Calculations on the reaction O-H* + SiMe2(nBu)(NMe2) → O-SiMe2(nBu)* + HNMe2 (SiMe2(nBu)(NMe2) = butyl(dimethylamino)dimethylsilane) on a-Al₂O₃ with a surface OH coverage of 7.2 per nm² (A = 2.22 nm², P = 10 Pa) with transition-state theory on ωB97M-V//r²SCAN+rVV10 (remark: r2SCAN+rVV10 missed its lab check on sticking probabilities; a lower path may exist; one patch of a glass that a learned potential made; the slab has a lower form) yield a log10(r_net / s⁻¹) per site at 150 °C, competing reactions neglected of -1.4, a log10(r_net / s⁻¹) per site at 250 °C, competing reactions neglected of -1.7, a log10(r_net / s⁻¹) per site at 350 °C, competing reactions neglected of -2.2 and a log10(r_net / s⁻¹) per site at 450 °C, competing reactions neglected of -2.5. With transition-state theory on ωB97M-V//r²SCAN+rVV10, we obtain for the reaction Si-H* + Si2H6 → Si-SiH3* + SiH4 on H-terminated Si(100)-(2×1), one H per surface dimer atom (A = 1.18 nm², P = 10 Pa) (remark: r2SCAN+rVV10 missed its lab check on sticking probabilities) a log10(r_net / s⁻¹) per site at 150 °C, competing reactions neglected of -24.7, a log10(r_net / s⁻¹) per site at 250 °C, competing reactions neglected of -19.8, a log10(r_net / s⁻¹) per site at 350 °C, competing reactions neglected of -16.4 and a log10(r_net / s⁻¹) per site at 450 °C, competing reactions neglected of -14.0.